compound; symmetry; case; theory; remark; result
carbon (C); Fd-3m; Sc_{C} center, charge 0, spin 1/2, about Cs symmetry, nucleus: C with 3 C at 1.46 to 1.51 Å and 1 Sc at 1.86 Å, with the most spin, mean of 2 alike; DD-PBE0 on HSE06 geometries; -; "A_iso(¹³C) 39.7 MHz; axial component b of the carbon-13 hyperfine tensor (A∥ = a + 2b) 38.9 MHz; atomic spin population (Voronoi partitioning) 0.301 electrons"
beta-silicon carbide; -; Rh_{Si} center, 3C polytype, charge -1, spin 1, about Cs symmetry, nucleus: C with 3 Si at 1.84 to 1.87 Å and 1 Rh at 2.02 Å, 2.02 Å from the atom with the most spin, the lower in isotropic coupling's size of 2 such; r2SCAN on HSE06 geometries; "the ground state is unsure; in a test radical the isotropic part was over 25% off the all-electron value"; "A_iso(¹³C) 3.62 MHz; axial component b of the carbon-13 hyperfine tensor (A∥ = a + 2b) 4.12 MHz"